Calculated properties

| Compound | Symmetry | Method | Result |
|---|---|---|---|
| aluminum vanadate | P-1 | r2SCAN meta-GGA | rms displacement of Al along the a axis at 298 K 0.067 Å; u_rms(Al) along b at 298 K 0.066 Å; square root of the c-axis mean-square displacement (MSD) of Al at 298 K 0.069 Å; rms displacement of V along the a axis at 298 K 0.059 Å; u_rms(V) along b at 298 K 0.063 Å; square root of the c-axis mean-square displacement (MSD) of V at 298 K 0.063 Å |
| Ba2WO5 | Pnma | r2SCAN meta-GGA | rms displacement of O along the a axis at 298 K 0.107 Å; u_rms(O) along b at 298 K 0.106 Å; square root of the c-axis mean-square displacement (MSD) of O at 298 K 0.100 Å |
| CaNb2O4 | Pbcm | r2SCAN meta-GGA | rms displacement of O along the a axis at 298 K 0.065 Å; u_rms(O) along b at 298 K 0.064 Å; square root of the c-axis mean-square displacement (MSD) of O at 298 K 0.067 Å |
| BaSrZnP2 | Cmc21 | r2SCAN+rVV10 | rms displacement of Zn along the a axis at 298 K 0.092 Å; u_rms(Zn) along b at 298 K 0.109 Å; square root of the c-axis mean-square displacement (MSD) of Zn at 298 K 0.139 Å; rms displacement of P along the a axis at 298 K 0.084 Å; u_rms(P) along b at 298 K 0.093 Å; square root of the c-axis mean-square displacement (MSD) of P at 298 K 0.103 Å |
| scheelite-type barium molybdate | I4_1/a | r2SCAN meta-GGA | square root of the c-axis mean-square displacement (MSD) of Ba at 298 K 0.091 Å; root mean square atomic displacement (Ba, ⊥ c, 298 K) 0.100 Å; square root of the c-axis mean-square displacement (MSD) of Mo at 298 K 0.099 Å; root mean square atomic displacement (Mo, ⊥ c, 298 K) 0.087 Å; square root of the c-axis mean-square displacement (MSD) of O at 298 K 0.123 Å; root mean square atomic displacement (O, ⊥ c, 298 K) 0.123 Å |
| ω-hafnium | - | r2SCAN meta-GGA | square root of the c-axis mean-square displacement (MSD) of Hf at 298 K 0.066 Å; root mean square atomic displacement (Hf, ⊥ c, 298 K) 0.075 Å |
| CaLaNiFeO6 | Pc | r2SCAN+U | rms displacement of Ni along the a axis at 298 K 0.058 Å; u_rms(Ni) along b at 298 K 0.058 Å; square root of the c-axis mean-square displacement (MSD) of Ni at 298 K 0.058 Å; rms displacement of Fe along the a axis at 298 K 0.055 Å; u_rms(Fe) along b at 298 K 0.056 Å; square root of the c-axis mean-square displacement (MSD) of Fe at 298 K 0.056 Å |
| GaAl7N8 | Cm | r2SCAN meta-GGA | rms displacement of Ga along the a axis at 298 K 0.056 Å; u_rms(Ga) along b at 298 K 0.055 Å; square root of the c-axis mean-square displacement (MSD) of Ga at 298 K 0.055 Å; rms displacement of Al along the a axis at 298 K 0.057 Å; u_rms(Al) along b at 298 K 0.055 Å; square root of the c-axis mean-square displacement (MSD) of Al at 298 K 0.056 Å |
| K2Na3P3O10 | C2/c | r2SCAN meta-GGA | rms displacement of K along the a axis at 298 K 0.112 Å; u_rms(K) along b at 298 K 0.109 Å; square root of the c-axis mean-square displacement (MSD) of K at 298 K 0.176 Å; rms displacement of Na along the a axis at 298 K 0.132 Å; u_rms(Na) along b at 298 K 0.126 Å; square root of the c-axis mean-square displacement (MSD) of Na at 298 K 0.123 Å |
| CTGS (CTGS) | - | r2SCAN meta-GGA | square root of the c-axis mean-square displacement (MSD) of Si at 298 K 0.076 Å; root mean square atomic displacement (Si, ⊥ c, 298 K) 0.081 Å; square root of the c-axis mean-square displacement (MSD) of O at 298 K 0.096 Å; root mean square atomic displacement (O, ⊥ c, 298 K) 0.109 Å |
| niobium diphosphide | C2/m | r2SCAN meta-GGA | rms displacement of Nb along the a axis at 298 K 0.050 Å; u_rms(Nb) along b at 298 K 0.051 Å; square root of the c-axis mean-square displacement (MSD) of Nb at 298 K 0.052 Å; rms displacement of P along the a axis at 298 K 0.063 Å; u_rms(P) along b at 298 K 0.069 Å; square root of the c-axis mean-square displacement (MSD) of P at 298 K 0.064 Å |
| BaMgAsF | P4/nmm | r2SCAN meta-GGA | square root of the c-axis mean-square displacement (MSD) of F at 298 K 0.117 Å; root mean square atomic displacement (F, ⊥ c, 298 K) 0.112 Å |